First-principles data

Sb incorporated on the Ge sublattice (Sb_Ge) in ordered Sn0.25Si0.25Ge0.5 (space group I-42d) (substitution level 1/16) was studied in PBEsol (remark: doubtful: it includes the strain energy of another functional's geometry), where its substitution energy equals 0.67 eV.
Ti incorporated on the Ta sublattice (Ti_Ta) in trirutile MgTa2O6 (substitution level 1/8) was studied in r²SCAN (remark: doubtful: it includes the strain energy of another functional's geometry), where its substitution energy equals 2.26 eV.